Task: estimate the mBJ result for Hg3ZnS3Se (Pm, #6).
Answer: calculated band gap 0.95 eV

Q: What does HSE06 hybrid DFT give for ordered MgS0.5Te0.5 (P3m1, #156)?
A: The calculated band gap is 2.37 eV.

Task: estimate the LAK result for Ti2Cr (Cmcm) (-1.5% biaxial strain in the (001) plane, other dimensions held).
Answer: calculated band gap 0.00 eV

Task: estimate the HSE06 hybrid DFT result for MoPt2-type VPt2 ((001) plane strained biaxially by +1%).
Answer: calculated band gap 0.00 eV

Q: What does PBEsol+SOC give for MgMnSi (P4/nmm, #129)?
A: The calculated band gap is 0.00 eV.

Task: estimate the r2SCAN+SOC result for ordered Nb0.4Ta0.6 (C2/m, #12).
Answer: calculated band gap 0.00 eV

Task: estimate the r2SCAN meta-GGA result for BaMgSe2 (Cmcm, #63) (fixed BaMgS2 cell).
Answer: calculated band gap 2.14 eV

Task: estimate the TASK result for ScLiS2 (R-3m, #166).
Answer: calculated band gap 2.87 eV

Q: What does PBEsol+SOC give for VPt (P4/mmm) (+1.5% biaxial strain in the (100) plane)?
A: The calculated band gap is 0.00 eV.

Q: What does DFT-LDA give for BeTlAlSe4 (I-4, #82)?
A: The calculated band gap is 0.82 eV.

Task: estimate the DFT (PBEsol) result for In3PSb2 (I-4m2, #119).
Answer: calculated band gap 0.00 eV

Task: estimate the r2SCAN+SOC result for MgPtGa3 (I4mm, #107).
Answer: calculated band gap 0.00 eV

Task: estimate the HISS result for Cs2P2SO5 (Imm2, #44) ((001) plane strained biaxially by -2%).
Answer: calculated band gap 6.28 eV

Q: What does HSE06 hybrid DFT give for Ga2InAsSb2 (Imm2, #44) (+1.5% [001] uniaxial strain)?
A: The calculated band gap is 0.24 eV.

Q: What does DFT (PBEsol) give for KAuI2 (C2/m) (on the lattice of TlAuI2)?
A: The calculated band gap is 2.23 eV.

Task: estimate the HSE06 hybrid DFT result for Na2TiTeO6 (R-3).
Answer: calculated band gap 3.68 eV

Q: What does HSE06+D3(BJ) give for InGaBi2S2 (Cm)?
A: The calculated band gap is 0.76 eV.

Q: What does HSEsol give for ordered BaIn0.5Al1.5 (Cm, #8)?
A: The calculated band gap is 0.00 eV.

Task: estimate the r2SCAN meta-GGA result for Li3LuAs2 (P-3m1, #164).
Answer: calculated band gap 0.46 eV

Task: estimate the DFT (PBEsol) result for BiInO3 (Pna21) (-1.2% biaxial strain in the (001) plane).
Answer: calculated band gap 2.91 eV

Task: estimate the DFT (PBEsol) result for MoWS6 (P4/n) (remark: doubtful: it relaxed to a cell whose proportions differ from the given one's by over 8%).
Answer: calculated band gap 0.92 eV

Task: estimate the HSE06 hybrid DFT result for Hf2ZrWN4 (Pmm2, #25).
Answer: calculated band gap 0.00 eV

Task: estimate the r2SCAN meta-GGA result for TiPtCu2 (P4/mmm, #123) (fixed HfPtCu2 cell).
Answer: calculated band gap 0.00 eV

Task: estimate the HSE06 hybrid DFT result for CaCuGeSi2 (I4mm, #107).
Answer: calculated band gap 0.00 eV